1. an isolated pair of neutral S and Te atoms, lowest electronic state found, classical scattering by the repulsive part of the potential, by centre-of-mass energy: scalar-relativistic Hartree-Fock (remark: not checked against measurements; the basis may hold a barely bound electron too tightly) σ_m at 3000 eV 0.647 Å²